formula & space group & functional & colour CIELAB (L*) & colour CIELAB (a*) & colour CIELAB (b*) & colour CIELAB (C*) \\
\hline
FeGa2Ir4Ni & P4/mmm, #123 & r2SCAN & 79 & 1 & -2 & 3 \\
La5NiSn2 & Pbam & r2SCAN & 76 & 1 & 3 & 3 \\